Rb3Au3Bi2 (R-3m)
functional: r²SCAN+rVV10
magnetic moment per atom: 0.00 Bohr magnetons per atom

LiLaMgIrO6 (R3)
functional: r2SCAN
remark: the magnetic order is undecided
magnetic moment per atom: 0.00 Bohr magnetons per atom

BaZrSe3 (Cmc21)
functional: r²SCAN+rVV10
magnetic moment per atom: 0.00 Bohr magnetons per atom

Ba(OH)2·2H2O (Cm)
functional: r²SCAN+rVV10
magnetic moment per atom: 0.00 Bohr magnetons per atom

CsCo(CO3)2 (R-3)
functional: r2SCAN
magnetic moment per atom: 0.00 Bohr magnetons per atom

brunogeierite (iron orthogermanate)
functional: r²SCAN+rVV10
magnetic moment per atom: 1.14 Bohr magnetons per atom

RbNaNiP2 (Cmcm)
functional: r2SCAN
magnetic moment per atom: 0.00 Bohr magnetons per atom

CsScS2 (P63/mmc)
functional: r²SCAN+rVV10
magnetic moment per atom: 0.00 Bohr magnetons per atom

InAlSe3 (R3m)
functional: r²SCAN+rVV10
magnetic moment per atom: 0.00 Bohr magnetons per atom

SrAl2 (I41/amd)
functional: r2SCAN
magnetic moment per atom: 0.00 Bohr magnetons per atom

ScPtAl (Pnma)
functional: PBEsol
magnetic moment per atom: 0.00 Bohr magnetons per atom

NaCa2Cd (Fm-3m)
functional: r2SCAN
magnetic moment per atom: 0.15 Bohr magnetons per atom

RbTlAu2I4 (I422)
functional: r²SCAN+rVV10
magnetic moment per atom: 0.00 Bohr magnetons per atom

FeNi (Pnma)
functional: PBE
magnetic moment per atom: 1.65 Bohr magnetons per atom
measured: Fe0.5Ni0.5 (alloy, Fm-3m): saturation moment per atom 1.56 μB (single crystal, 300 K, disordered, volume magnetization)

normal spinel magnesium indium oxide
functional: PBE
magnetic moment per atom: 0.00 Bohr magnetons per atom

H4POBr (P1)
functional: r²SCAN+D4
magnetic moment per atom: 0.00 Bohr magnetons per atom

Na2MoO3(SeO3) (P63)
functional: r²SCAN+U
magnetic moment per atom: 0.00 Bohr magnetons per atom

SrFe2O4 (Cmcm)
functional: r²SCAN+U
magnetic moment per atom: 0.00 Bohr magnetons per atom

V2RuBeP2 (P-4m2)
functional: r²SCAN+rVV10
magnetic moment per atom: 0.00 Bohr magnetons per atom

Li4YbAs2 (R-3m)
functional: r2SCAN
remark: the magnetic order is undecided
magnetic moment per atom: 0.01 Bohr magnetons per atom

Ra2ZnAs2 (Ibam)
functional: r²SCAN+rVV10
magnetic moment per atom: 0.00 Bohr magnetons per atom

LuBr2F (P63/mmc)
functional: r²SCAN+rVV10
magnetic moment per atom: 0.00 Bohr magnetons per atom

RbAlTi2O6 (Immm)
functional: r²SCAN+rVV10
magnetic moment per atom: 0.00 Bohr magnetons per atom

ThCN (C2/m)
functional: r2SCAN
magnetic moment per atom: 0.00 Bohr magnetons per atom

ordered Ba0.5Sr0.5ZnSn (P-6m2)
functional: r2SCAN
magnetic moment per atom: 0.00 Bohr magnetons per atom

NiCrF6 (I4/m)
functional: HSE06
magnetic moment per atom: 0.50 Bohr magnetons per atom

TaTcO4Cl4 (Amm2)
functional: vdW-DF3-opt2
magnetic moment per atom: 0.00 Bohr magnetons per atom

Na3Fe2S4 (Cm)
functional: r2SCAN
magnetic moment per atom: 0.00 Bohr magnetons per atom

SrFeO4 (I41/a)
functional: r²SCAN+U
magnetic moment per atom: 0.00 Bohr magnetons per atom

K2PdSe2 (Immm)
functional: r²SCAN+rVV10
magnetic moment per atom: 0.00 Bohr magnetons per atom

FeRh2O6 (P42/mnm)
functional: r²SCAN+U
magnetic moment per atom: 0.00 Bohr magnetons per atom

InAlS3 (P61)
functional: HSEsol
magnetic moment per atom: 0.00 Bohr magnetons per atom